Formula; Case; Method; Remark; Result
α-cristobalite SiO2(101) slab with single (Q3) silanols at a coverage of 4.9 nm⁻²; "C atom (bonded to H and 3 C; one of 3 alike) of intact adsorbed La(iPrCp)3, coverage 0.61 per nm²"; PBEsol ΔSCF on r2SCAN+rVV10 geometries; not checked against measurements; core-level C 1s binding-energy shift (relative to C bonded to H and 3 C in gaseous La(iPrCp)3) -0.53 eV
bare Ru(0001); "C atom (bonded to H, N and C, and to Ru of the surface; one of 2 alike) of intact adsorbed imidazole, coverage 0.99 per nm²"; RPBE ΔSCF on r2SCAN+rVV10 geometries; not checked against measurements; core-level C 1s binding-energy shift (relative to C bonded to H, C and N in gaseous imidazole, 1.37 and 1.37 Å from its heavy neighbours, after adding the adsorbate-free surface's work function) -0.97 eV
HfO2(-111) (monoclinic, hydroxylated, 2.3 terminal OH nm⁻² + 2.3 bridging OH nm⁻²); "C atom (bonded to 3 H and Si; one of 3 alike) of intact adsorbed SiMe3(OEt), coverage 0.76 per nm²"; PBEsol ΔSCF on r2SCAN+rVV10 geometries; not checked against measurements; core-level C 1s binding-energy shift (relative to C bonded to 3 H and Si in gaseous SiMe3(OEt)) -0.60 eV
adsorbate-free Mo (110) facet; C atom (bonded to H and 2 C, and to 2 Mo of the surface) of intact adsorbed aniline, coverage 0.89 per nm²; PBEsol ΔSCF on r2SCAN+rVV10 geometries; not checked against measurements; shift in carbon 1s binding energy, after addition of the substrate's work function before adsorption, from that of carbon bonded to H and 2 C in aniline vapour (1.39 and 1.39 Å from its non-hydrogen neighbours) -0.67 eV